DFT results

AgGe₄Te₅ (I4/mmm) | r2SCAN+rVV10 | density: 6.73 g/cm³ | energy above the convex hull of competing phases: 40 meV atom⁻¹ | E_coh: 3.22 eV per atom | DOS at E_F: 0.31 per eV per atom
Ba₃Pd₄As₄ (C2/m) | DFT-r2SCAN | density: 7.26 g/cm³ | energy above the convex hull of competing phases: 13 meV atom⁻¹ | E_coh: 4.05 eV per atom | DOS at E_F: 0.48 per eV per atom